MoAlB MAB phase was studied in r²SCAN, where its DOS near EF (about ±0.4 eV) equals 0.209 states/eV per atom.
Within GGA-PBEsol, the (11-20) surface of InGaNAs (space group P3m1) (5.6 Å film) is found to have an ionisation energy of 4.78 eV.
Within GGA-PBEsol, a neutral Ti monovacancy (V_Ti) in TiCuAl4 (space group I-4m2) (24-atom cell) is found to have a DOS near EF (about ±0.4 eV) of 0.412 states/eV per atom.
Within LDA, a neutral Ta monovacancy (V_Ta) in TaWMo (space group I4mm) (27-atom cell) is found to have a DOS near EF (about ±0.4 eV) of 0.649 states/eV per atom.
Within SevenNet-0+D3(BJ) (machine-learned potential), a neutral Mo monovacancy (V_Mo) in 2H-MoS2 (space group P63/mmc) (24-atom cell, S-rich) is found to have a formation energy of 2.80 eV.
Within GGA-PBE, a (0001) film of Co (about 8 Å thick) is found to have a DOS near EF (about ±0.2 eV) of 0.766 states/eV per atom, a spin polarization near the Fermi level of -59.77 % and a maximum local spin moment of 1.756 μB.
A Pd-for-Au substitution (Pd_Au) in L21 LuAu2In (1 in 16) was studied in r²SCAN, where its DOS near EF (about ±0.4 eV) equals 0.361 states/eV per atom.
The (10-10) surface of InTe (space group P63/mmc) (3.7 Å film) was studied in GGA-PBE, where its mean distance to the closest neighbouring atom equals 2.998 Å, its slab thickness between the outermost nuclei equals 1.585 Å and its shortest nearest-neighbor distance equals 2.998 Å.
Within rSCAN, the (010) surface of Mo3WSi8 (space group Immm) (7.9 Å film) is found to have a DOS near EF (about ±0.2 eV) of 0.376 states/eV per atom.
Ti2Ni2GeSi (space group Pmn21) was studied in GGA-PBE, where its V/N equals 13.6 Å³ per atom.
A neutral Ta vacancy in TaWMoP3 (space group P3m1) (24-atom cell, from the pure elements) was studied in GGA-PBEsol, where its formation energy equals 2.85 eV.
Within r²SCAN, ordered Ga0.8Al0.2Sb (space group Imm2) is found to have an a-axis length of 4.350 Å, a lattice constant b of 21.73 Å, a lattice parameter c of 6.136 Å, a volumetric mass density of 5.237 g/cm^3, a mean distance to the closest neighbouring atom of 2.658 Å and a shortest nearest-neighbor distance of 2.656 Å.